First-principles data

crystal  system  functional  remark  soft phonon frequency for polarization along a [cm⁻¹]  frequency of the soft mode polarized along b [cm⁻¹]  frequency of the soft mode polarized along c [cm⁻¹]  relative contribution of the soft mode to the lattice dielectric constant along a  soft-mode fraction of the ionic dielectric tensor component ε_ion,bb  relative contribution of the soft mode to the lattice dielectric constant along c
perovskite SrTiO3 with 1 La for Sr and 1 Al for Ti in 4 formula units  lowest arrangement found, (111) film clamped to the lattice of SrRuO3, space group P1, pseudocubic axes a ≤ b ≤ c  DFT (LDA)  the same calculation in r2SCAN+rVV10 missed its lab check; functionals disagree on how polar it is; for one orientation of the dopants; the cell is polar, so this may be a frozen ferroelectric's response; r2SCAN+rVV10 missed a lab check of how strain shifts anatase's soft mode; omits the quantum motion that keeps real SrTiO3 non-polar  92  93  160  0.21  0.70  0.24